Crystal, Symmetry, System, Method, Remark, Result
α-Si3N4, No. 159, "B substitutional on Si, 6c site, 4-fold coordinated by nitrogen, average site–N distance 1.73 Å", r2SCAN meta-GGA, -, "distance from the B atom to its nearest neighbour, N (charge 0) 1.59 Å; displacement of the B atom from the lattice site (charge 0) 0.07 Å; distance from the B atom to its nearest neighbour, N (charge -1) 1.60 Å; displacement of the B atom from the lattice site (charge -1) 0.01 Å"
monoclinic HfO2, P21/c, "N on O's site next to a vacancy of O, charge 0, spin 1/2, on the O site with 4 Hf at a mean 2.20 Å and the O site with 3 Hf at a mean 2.08 Å, about C1 symmetry, nucleus: Hf with 6 O at 2.06 to 2.25 Å and 1 N at 2.19 Å, 6.16 Å from the atom with the most spin", HSE06 hybrid DFT, -, net spin on the atom (in its Voronoi cell) 0.008 electrons; net s spin on the atom (in its PAW sphere) 0.001 electrons; net d spin on the atom (in its PAW sphere) 0.006 electrons
amorphous In-Ga oxide (In:Ga = 1:2), -, "O atom (bonded to 1 In and 2 Ga at 1.83 to 2.11 Å), defect-free, quenched sample 1", HSE06 on r²SCAN geometries, such values missed their lab check; a learned potential made the glass, quadrupole coupling C_Q of ¹⁷O 5.06 MHz
isolated Mo adatom on one Rh layer pseudomorphic with Ir(111), -, -, DFT (PBEsol), not checked against measurements; the added element's arrangement is assumed, hopping diffusion barrier in the easiest direction 0.505 eV
H loss from CH3NH2* to give CH3NH* and H* on the Si-terminated (10-11) facet of hexagonal-phase MoSi2, -, -, RPBE//rev-vdW-DF2, not checked against measurements, reaction energy (each species adsorbed separately) -0.33 eV
hafnium zirconium oxide HfZrO4, No. 4, "Ti substitutional on Hf, ordered structure, atoms exchanged with the bulk elements", rev-vdW-DF2 with HSE06 band edges, not checked against measurements, formation energy with Fermi level in mid gap 1.73 eV; most stable charge with Fermi level in mid gap 0.00 e
α-cristobalite SiO2(101) with 4.9 single silanols per nm², -, "etch step (*O)3Si(CH3) + O(g) → (*O)3Si(CH2•) + OH(g) (O• taking H), 1.63 nm² cell", r²SCAN+rVV10, this method missed its lab check on barriers; semilocal DFT tends to lower or remove radicals' barriers, "activation barrier (from the adsorbed state) 0.09 eV; transition-state energy (relative to the separated reactants) -0.18 eV; reverse barrier (from the adsorbed products) 0.51 eV; overall barrier (largest rise from any state to a later one, desorption included) 0.53 eV"
gas-phase dissociative ionization e⁻ + Mo(NtBu)F → Mo(NtBu)⁺ + F + 2 e⁻, -, -, ωB97M-V//ωB97X-D3(BJ), not checked against measurements, thermochemical threshold energy at 0 K 12.19 eV
Cl adatom overlayer on Al/Rh-terminated RhAl(110), -, in-plane cell area 1.01 nm², RPBE//rev-vdW-DF2, not checked against measurements, "mean formation energy per adsorbate (1.0 per nm², against Cl2(g)) -1.71 eV; mean formation energy per adsorbate (3.0 per nm², against Cl2(g)) -1.72 eV; mean formation energy per adsorbate (4.0 per nm², against Cl2(g)) -1.74 eV; mean formation energy per adsorbate (5.9 per nm², against Cl2(g)) -1.65 eV; mean formation energy per adsorbate (6.9 per nm², against Cl2(g)) -1.54 eV; mean formation energy per adsorbate (7.9 per nm², against Cl2(g)) -1.51 eV"
Cu2O(100) slab with 5.6 bridge-bonded OH per nm² (native Cu oxide model), -, "HfCl4 adsorbed on a full inhibitor layer of butanethiol (bound by BuSH + OH* → C4H9S* + H2O; 5.6 per nm²), less one molecule per cell,, A = 1.43 nm² per cell", optB88-vdW//r²SCAN+rVV10, not checked against measurements, molecular adsorption energy (negative if bound) -0.55 eV
bare TiN(100) surface, -, "reaction BuSH → SBu* + H* (by S-H scission, on the surface's metal atoms; BuSH = butanethiol), A = 1.16 nm² per cell", rev-vdW-DF2//r²SCAN+rVV10, r2SCAN+rVV10 missed its lab check on barriers; a structure isn't fully relaxed, activation barrier (from the adsorbed state) 0.72 eV; transition-state energy (relative to the separated reactants) -0.21 eV
non-crystalline In2O3, -, nearest metal to an H on metal at an O vacancy holding one H (charge +1), r²SCAN ΔSCF, not checked against measurements; a learned potential made the glass; some sites include a lasting rearrangement of the glass, scatter (1σ) of the core-level In 3d binding-energy shift (over 12 sites where that is In) 0.23 eV
surface reaction Si2H6(ads) + I(ads) → SiH3SiH2(ads) + HI(ads) on Si-terminated HfSi(210) (lattice parameters b < c < a), -, -, r²SCAN+rVV10//rev-vdW-DF2, not checked against measurements, reaction energy (each species adsorbed separately) 0.80 eV
Br-terminated Si(001)-(2×1) except at the reaction site, -, "reaction SiH4(g) → SiH3* + H* (dissociative adsorption) at the two atoms of one dimer (bare Si and bare Si), A = 2.36 nm² per surface cell", rev-vdW-DF2//r²SCAN+rVV10, r2SCAN+rVV10 missed its lab check on barriers, activation barrier (from the adsorbed state) 0.28 eV; transition-state energy (relative to the separated reactants) -0.24 eV; reverse barrier 1.91 eV; overall barrier (largest rise from any state to a later one) 0.28 eV
Al, Fm-3m, "cleavage through a sheet of Nb on Al sites in the (111) plane, 3.63 Nb per nm² or 1 per 4 primitive cells of the plane, neutral cell, cut between atomic planes 2.30 Å apart, with Nb in the crystal before cleaving", r2SCAN meta-GGA, -, Bader charge of Nb -0.19 e; shortest Nb-Al distance 2.82 Å; expansion normal to the sheet 0.03 Å
clean (101) facet of anatase-phase TiO2, -, "ordered monolayer of the sulfonic acid C12H26O3S (R-SO3H → RSO3* + H*, R = dodecyl, H* on a surface anion), grafting density 2.58 molecules/nm², 1 per simulation cell", optB88-vdW on rev-vdW-DF2 geometries, this kind of calculation missed its lab check; such changes were mostly too negative, "change in work function on coating (the step in the vacuum level, with no band bending) -0.14 eV"